Simulation summary

* Nb4 Ta4 W1 (#139): r2SCAN meta-GGA elastic constant (C11) 303 GPa, elastic constant (C12) 156 GPa, elastic constant (C13) 145 GPa, elastic constant (C33) 309 GPa, elastic constant (C44) 43.7 GPa, elastic constant (C66) 45.1 GPa
* Na8 P4 Ti1 (#227): r2SCAN meta-GGA elastic constant (C11) 47.9 GPa, elastic constant (C12) 21.5 GPa, elastic constant (C44) 20.6 GPa